Na3FeSiCO7 in #11 by PBEsol (remark: not the ground state) -> Debye temperature Θ_D from the average sound velocity 427.4 K
YbHg2 in #191 by PBEsol -> Debye temperature Θ_D from the average sound velocity 157.3 K
BaSr3Zn2 in #12 by PBEsol -> Debye temperature Θ_D from the average sound velocity 130.2 K
Co4NiAg3 in Cmmm by PBEsol -> Debye temperature Θ_D from the average sound velocity 361.3 K